Computed values

selenium dioxide (Ama2) by r2SCAN+D4 => total magnetic moment per atom 0.00 μ_B/atom
AcI (P63/mmc) by r2SCAN => minimum eigenvalue of the electron-phonon resistivity tensor ρe-ph at room temperature 20.13 uOhm cm, resistivity anisotropy ρ_max/ρ_min 9.51, phonon-limited resistivity at 77 K from the Ziman formula (r2SCAN) 6.44 uOhm cm, r2SCAN relative temperature coefficient of the electron-phonon resistivity, d(ln ρ)/dT, at room temperature 0.34 % per K, Drude momentum relaxation time at room temperature calculated with r²SCAN 20.7 fs, plasma energy ħω_p (r2SCAN) 2.87 eV
Bi1 Sb1 Sc2 (R-3m) by r2SCAN => total magnetic moment per atom 0.00 μ_B/atom
La5YIn2 (I4/mmm) by PBEsol => volume 30.2 Å³/atom
BaLa2ZnS5 (I4/mcm) by r2SCAN => D_calc 4.85 g/cm^3, E_hull (compound itself excluded from the hull) -9 meV/atom, cohesive energy of the solid 5.09 eV/atom
As2 Cs1 Ir2 (I4/mmm) by r2SCAN+rVV10 => D_calc 9.41 g/cm^3, E_hull (compound itself excluded from the hull) -106 meV/atom, cohesive energy of the solid 4.97 eV/atom, total density of states (TDOS) at EF 0.25 per eV per atom
SrTh2N2F4 (I4/mmm) by r2SCAN => D_calc 7.53 g/cm^3, E_hull (compound itself excluded from the hull) 3 meV/atom, cohesive energy of the solid 6.48 eV/atom
O21 Pa1 Rb7 Ta6 (R3) by r2SCAN => D_calc 7.77 g/cm^3, E_hull (compound itself excluded from the hull) 25 meV/atom, cohesive energy of the solid 6.30 eV/atom
lithium sodium sulfate (Pnma) by r2SCAN => D_calc 2.54 g/cm^3, E_hull (compound itself excluded from the hull) 14 meV/atom, cohesive energy of the solid 4.42 eV/atom; vs observed: NaLiSO4 (hexagonal, P31c): density 2.54 g/cm³
Au3 K1 Na2 P2 (R-3m) by optB86b-vdW => D_calc 6.61 g/cm^3, E_hull (compound itself excluded from the hull) -3 meV/atom
BaIn4 (I4/mmm) by r2SCAN+rVV10 => volume 29.6 Å³/atom
Ba1 Cu1 Si1 (P63/mmc) by r2SCAN+rVV10 => volume 24.8 Å³/atom